{"formula": "Ruddlesden-Popper phase Ba5Zr4O13", "case": "stress-free, space group C2/c, the ideal Ruddlesden-Popper cell's axes a ≤ b, single domain at 0 K and fixed strain", "xc": "LDA", "remark": "its symmetry isn't settled", "lowest principal static permittivity": 31.1, "middle principal static permittivity": 42.2, "highest principal static permittivity": 52.4}
{"formula": "rutile-type TiO2–GeO2 superlattice with (101) interfaces", "case": "2 and 2 cation planes in turn, stress-free, space group P21/c, the ideal rutile cell's axes, single domain at 0 K and fixed strain", "xc": "r2SCAN+rVV10 with PBEsol's Born charges and ε∞", "remark": "this method missed its lab check; undoped rutile TiO2 comes out much too soft", "lowest principal static permittivity": 23.3, "middle principal static permittivity": 31.0, "highest principal static permittivity": 39.2}
{"formula": "perovskite SrZrO3 with 1 Al substituting for Zr and 1 H interstitial per 8 formula units", "case": "lowest arrangement found, stress-free, space group P1, pseudocubic axes a ≤ b ≤ c, single domain at 0 K and fixed strain", "xc": "PBEsol", "remark": "the same calculation in r2SCAN+rVV10 missed its lab check; the cell is polar, so this may be a frozen ferroelectric's response", "lowest principal static permittivity": 28.4, "middle principal static permittivity": 33.6, "highest principal static permittivity": 62.7}
{"formula": "(Mg, W) co-doped BaZrO3 perovskite (1 Mg and 1 W on Zr sites per 8 f.u.)", "case": "lowest arrangement found, stress-free, space group C2/m, pseudocubic axes a ≤ b ≤ c, single domain at 0 K and fixed strain", "xc": "PBEsol", "remark": "the same calculation in r2SCAN+rVV10 missed its lab check", "lowest principal static permittivity": 50.8, "middle principal static permittivity": 119, "highest principal static permittivity": 141}